{"compound": "amorphous InGaZnO4 with 6.9 OH/nm²", "system": "band of the antisymmetric deformation of CH3 bonded to C (2 modes per cell) at the reacting site before the step O-H* + O-ZnEt* → (O)2Zn* + C2H6 (earlier: ZnEt2 binds at O-H and loses Et as C2H6), slab model with a cell area of 1.2 nm²", "method": "r²SCAN+rVV10", "remark": "such values missed their lab check in r2SCAN+rVV10; one small patch, and a learned potential made the glass", "harmonic wavenumber of the band's lowest mode [cm-1]": 1482, "harmonic wavenumber of the band's highest mode [cm-1]": 1490}
{"compound": "β-Si3N4(0001) with 6.0 NH2 and 6.0 NH per nm²", "system": "band of the rock of CH3 bonded to N (the 3rd highest in wavenumber of 3 such; 4 modes per cell) at the reacting site before the step N-Hf(NH2)(NMe2)2* + NH3 → N-Hf(NH2)2(NMe2)* + HNMe2 (earlier: Hf(NMe2)4 binds at N-H and loses NMe2 as HNMe2, then NH3 replaces the grafted group's NMe2 with NH2, releasing HNMe2), 1.5 nm² cell", "method": "r²SCAN+rVV10", "remark": "such values missed their lab check in r2SCAN+rVV10", "harmonic wavenumber of the band's lowest mode [cm-1]": 1075, "harmonic wavenumber of the band's highest mode [cm-1]": 1102}
{"compound": "alpha-cristobalite SiO2 (101) surface carrying 4.9 × 10¹⁴ single silanols/cm²", "system": "band of the antisymmetric N-C stretch of CH3 bonded to N (3 modes per cell) at the reacting site after the step La-O-H* + Hf(NMe2)4 → La-O-Hf(NMe2)3* + HNMe2 (earlier: LaCp3 binds at O-H and loses Cp as CpH, then H2O replaces the grafted group's Cp with OH, releasing CpH (twice)), slab model with a cell area of 1.6 nm²", "method": "r²SCAN+rVV10", "remark": "such values missed their lab check in r2SCAN+rVV10; other bonds also changed, which the equation doesn't show; the product may have lower forms", "harmonic wavenumber of the band's lowest mode [cm-1]": 1156, "harmonic wavenumber of the band's highest mode [cm-1]": 1179, "harmonic wavenumber (as seen by a field normal to the surface) [cm-1]": 1177, "harmonic wavenumber (as seen by a field parallel to the surface) [cm-1]": 1166}